Computed values

r2SCAN predicts that the (11$\bar{2}$0) surface plane of ordered Si$_{0.5}$Ge$_{0.25}$Sn$_{0.25}$ in No. 160 (6.2 Å film, hydrogen-capped) has a distance between the film's outermost nuclei other than H of 4.224 Å and a shortest distance between two atoms other than H of 2.390 Å.
PBE predicts that the (11$\bar{2}$0) surface plane of ordered Sn$_{0.25}$Si$_{0.75}$ in No. 160 (8.1 Å film, hydrogen-capped) has a distance between the film's outermost nuclei other than H of 6.377 Å and a shortest distance between two atoms other than H of 2.361 Å.
PBE gives the (001) surface plane of GeSi$_{2}$ in No. 12 (19.2 Å film, hydrogen-capped) a distance between the film's outermost nuclei other than H of 18.07 Å and a shortest distance between two atoms other than H of 2.367 Å.
PBEsol gives the (11-20) surface of SiGe in R-3m (7.9 Å film, hydrogen-capped) a distance between the film's outermost nuclei other than H of 5.957 Å and a shortest distance between two atoms other than H of 2.354 Å.